Calculated properties

At the level of a mean-field microkinetic model on optB88-vdW//rev-vdW-DF2 (worse than guessing on published processes), RhH(PF3)4 + O2 + H2 thermal ALD of Rh on an Rh(111) substrate, reactants dosed in the order listed (doses: 10 Pa for 2 s then 100 Pa for 10 s then 100 Pa for 10 s, with 5 s purges) (remark: this model missed its lab check; self-limited growth; the precursor alone deposits more if its residues can form a compound; not yet steady; growth that counts as self-limited may still rise with the dose) shows a net per-cycle Rh growth at 200 °C of 21 atoms/nm², a net per-cycle Rh growth at 300 °C of 3.7 atoms/nm² and a net per-cycle Rh growth at 400 °C of 0.65 atoms/nm².